DD-PBE0 on HSE06 geometries run on cubic magnesia (MgO) [No. 225], Na_Mg–Na_Mg center, charge -1, spin 1/2, about C2v symmetry, nucleus: Mg with 6 O at 2.07 to 2.19 Å, 4.49 Å from the atom with the most spin, mean of 2 alike (remark: HSE06, which gave the structure, may spread the hole too far; the isotropic part lacks core polarization) finished: ²⁵Mg Fermi contact term a_iso = 0.73 MHz, ²⁵Mg axial hyperfine parameter b (A∥ = a + 2b) = -0.18 MHz